{"compound": "trigonal Mg3Al2N4 (magnesium aluminum nitride)", "space_group": "No. 164", "method": "GW (G₀W₀@r2SCAN)", "calculated band gap [eV]": 3.61}
{"compound": "tetragonal Be2PoTe", "space_group": "No. 122", "method": "DFT-HSE06", "calculated band gap [eV]": 2.35}
{"compound": "monoclinic Pd3SnO8 (palladium tin oxide)", "space_group": "No. 6", "method": "DFT-HSE06", "calculated band gap [eV]": 2.54}
{"compound": "monoclinic Ga4As4H4IBr3", "space_group": "No. 6", "method": "DFT-HSE06", "calculated band gap [eV]": 1.55}
{"compound": "rhombohedral YNb3O6 (yttrium niobium oxide)", "space_group": "No. 155", "method": "DFT-HSE06", "calculated band gap [eV]": 2.09}
{"compound": "orthorhombic GaCdAsS", "space_group": "No. 31", "method": "r2SCAN+rVV10", "calculated band gap [eV]": 1.14}
{"compound": "monoclinic TiSb2O5", "space_group": "No. 11", "method": "DFT-HSE06", "calculated band gap [eV]": 4.25}
{"compound": "rhombohedral Sc2CF", "space_group": "No. 166", "method": "DFT-PBEsol", "calculated band gap [eV]": 0.00}
{"compound": "tetragonal Re5Al3 intermetallic", "space_group": "No. 129", "method": "DFT-r2SCAN", "calculated band gap [eV]": 0.00}
{"compound": "tetragonal CaO2 (calcium dioxide)", "space_group": "No. 139", "method": "DFT-HSE06", "calculated band gap [eV]": 5.03}
{"compound": "monoclinic AlCdCaKS4", "space_group": "No. 7", "method": "DD-r2SCANH with spin-orbit coupling", "calculated band gap [eV]": 4.63}
{"compound": "c-boron nitride", "method": "r2SCANh", "calculated band gap [eV]": 5.76, "experimental value": "band gap = 6.4 eV (zincblende, 300 K)"}
{"compound": "trigonal OsGaAl intermetallic", "space_group": "No. 151", "method": "HSEsol", "calculated band gap [eV]": 0.84}
{"compound": "rhombohedral La6Cu7ScO14 (lanthanum copper scandium oxide)", "space_group": "No. 148", "method": "DFT-HSE06", "calculated band gap [eV]": 3.74}
{"compound": "Ag4AsSe4Cl", "space_group": "P21", "method": "DFT-HSE06", "calculated band gap [eV]": 1.37}
{"compound": "triclinic Mg2Ti3O8 (magnesium titanium oxide)", "space_group": "No. 2", "system": "no spin", "method": "PBE0", "calculated band gap [eV]": 5.44}